When HfSi3O8 (space group P2) (-1.5% isotropic strain within the (001) plane) is calculated with PBE, the distance from oxygen to the furthest atom in its first coordination sphere is 2.027 Å and the strain perpendicular to the (001) plane is 0.973 %.

We ran PBEsol on boron phosphate (space group P1) (-2% isotropic strain within the (001) plane) and found that its distance from oxygen to the furthest atom in its first coordination sphere is 1.651 Å and its strain perpendicular to the (001) plane is 0.541 %.